First-principles data

At the HISS level, V_O with NH added, near the amorphous SiO<sub>2</sub>/amorphous InGaZnO<sub>4</sub> interface (3.3 Å into the amorphous InGaZnO4 from interface 1) (remark: one site in one model; includes a wider rearrangement of the stack; a lower structure may be missing; the passivant doesn't stay bonded at the defect; an unsure charge correction; its depth differs with its charge; not checked against measurements) shows a reaction energy for passivation with N<sub>2</sub> and H<sub>2</sub> molecules as sources and sinks of atoms (negative if exothermic), E<sub>F</sub> at mid-gap of amorphous InGaZnO<sub>4</sub> of 0.82 eV and an energy of the passivation reaction with NH<sub>3</sub> that releases H<sub>2</sub> (negative = exothermic), E<sub>F</sub> at midgap of amorphous InGaZnO<sub>4</sub> of 2.05 eV. According to HISS, a regular Si-Si bond with added NH near the interface of SiO2 on Si0.75Ge0.25(001) strained to Si (1.6 Å into the Si0.75Ge0.25 from interface 1) (remark: one site in one model; a lower structure may be missing; not checked against measurements) has a passivation reaction energy (negative = exothermic) with N<sub>2</sub> and H<sub>2</sub> molecules as reservoirs, E<sub>F</sub> at mid-gap of Si<sub>0.75</sub>Ge<sub>0.25</sub> of -1.40 eV and a passivation reaction energy (negative if exothermic) from NH3, releasing H2 (Fermi level at mid-gap of Si0.75Ge0.25) of -0.17 eV.